Simulation summary

crystal; symmetry; system; method; remark; result
alpha-GaN; -; uniaxial strain ε = -1% along [1-100]; GFN1-xTB (tight binding); -; "energy relative to the unstrained cell 0.588 meV/atom; uniaxial stress, positive in tension -1.465 GPa"
monoclinic CoGe; -; (001) plane strained biaxially by +2.4%, remaining dimensions unchanged; LDA; doubtful; energy relative to the unstrained cell 18.11 meV/atom
TaNb7N8; Fmm2; -2% uniaxial strain along [001]; PET-MAD-S 1.6 (machine-learned potential); -; "energy relative to the unstrained cell 6.085 meV/atom; uniaxial stress, positive in tension -9.151 GPa"
MoSeTe; -; atomically thin sheet, under an in-plane biaxial strain of +1.2%; r²SCAN; -; "energy relative to the unstrained cell 3.701 meV/atom; mean in-plane stress, positive in tension 1.434 N/m"
PdNiAgIn2; P3m1, #156; +0.75% equibiaxial strain in (0001); MACE-MPA-0 (machine-learned potential); -; "energy relative to the unstrained cell 1.130 meV/atom; mean in-plane stress, positive in tension 1.271 GPa"
Bi2Sb2S3Te3; Cm, #8; uniaxial strain ε = -1.5% along [010]; PBE+D3(BJ); -; "energy relative to the unstrained cell 1.277 meV/atom; uniaxial stress, positive in tension -0.945 GPa"
monoclinic Li2ZrO3; -; (001) plane strained biaxially by +1%, remaining dimensions unchanged; rigid-ion Morse (force field); -; "energy relative to the unstrained cell 1.731 meV/atom; mean in-plane stress, positive in tension 2.678 GPa"
SiO2; P6222; -0.75% biaxial strain in the (10-10) plane; Tersoff (force field); -; "energy relative to the unstrained cell 0.757 meV/atom; mean in-plane stress, positive in tension -1.132 GPa"
BaSrHf2O6; Cmmm, #65; uniaxial strain ε = +0.75% along [100]; MACE-MPA-0 (machine-learned potential); -; "energy relative to the unstrained cell 0.577 meV/atom; uniaxial stress, positive in tension 1.670 GPa"
Ba3Ti2SnO9; Amm2, #38; uniaxial strain ε = +2.4% along [001]; PBE; -; "energy relative to the unstrained cell 3.510 meV/atom; uniaxial stress, positive in tension 3.529 GPa"
SnGe; P-6m2, #187; +3% equibiaxial strain in (11-20); GFN1-xTB (tight binding); -; "energy relative to the unstrained cell 17.08 meV/atom; mean in-plane stress, positive in tension 3.143 GPa"
PdNiSi2; Pmn21, #31; -3.6% equibiaxial strain in (010); PBEsol; doubtful; energy relative to the unstrained cell 26.97 meV/atom
PtCoGeSi; Pm, #6; (100) plane strained biaxially by +3%, remaining dimensions unchanged; PET-OMAD-S (machine-learned potential); -; "energy relative to the unstrained cell 26.09 meV/atom; mean in-plane stress, positive in tension 9.415 GPa"
TiAl2; Cmmm, #65; -3.6% equibiaxial strain in (001); PET-OMAD-S (machine-learned potential); -; "energy relative to the unstrained cell 26.81 meV/atom; mean in-plane stress, positive in tension -8.350 GPa"
rutile ZnF2; P42/mnm; +2.25% shear strain between [001] and [100]; PBE+D3(BJ); -; "energy relative to the unstrained cell 0.643 meV/atom; shear stress 0.754 GPa"
Sc3TaO7; C2221, #20; +1% equibiaxial strain in (001); MACE-MPA-0 (machine-learned potential); -; "energy relative to the unstrained cell 1.897 meV/atom; mean in-plane stress, positive in tension 2.504 GPa"
Si2N2O; Cmc21; +2% uniaxial strain along [001], other dimensions held; PBEsol+D3; -; "energy relative to the unstrained cell 4.110 meV/atom; uniaxial stress, positive in tension 6.032 GPa"
CdZnSeTe; P3m1, #156; +1.5% equibiaxial strain in (10-10); PBE; -; "energy relative to the unstrained cell 2.979 meV/atom; mean in-plane stress, positive in tension 1.133 GPa"
BC2N; P2221, #17; -1.6% equibiaxial strain in (010); PBE; -; "energy relative to the unstrained cell 9.280 meV/atom; mean in-plane stress, positive in tension -16.18 GPa"
LaBrCl2; Pm, #6; uniaxial strain ε = +3% along [100]; PBEsol; -; "energy relative to the unstrained cell 2.417 meV/atom; uniaxial stress, positive in tension 0.933 GPa"
GeSe; -; atomically thin sheet, under an in-plane biaxial strain of +1%; PBE; -; "energy relative to the unstrained cell 1.151 meV/atom; mean in-plane stress, positive in tension 0.486 N/m"
orthorhombic LaTaO4; -; +1.2% equibiaxial strain in (001); WC; -; "energy relative to the unstrained cell 2.758 meV/atom; mean in-plane stress, positive in tension 2.751 GPa"
BaSi; Cmcm; -3% biaxial strain in the (001) plane; PBEsol; -; "energy relative to the unstrained cell 14.03 meV/atom; mean in-plane stress, positive in tension -2.689 GPa"
InNaO; P4/mmm, #123; -1% equibiaxial strain in (001); PET-OMAD-S (machine-learned potential); -; "energy relative to the unstrained cell 1.123 meV/atom; mean in-plane stress, positive in tension -1.080 GPa"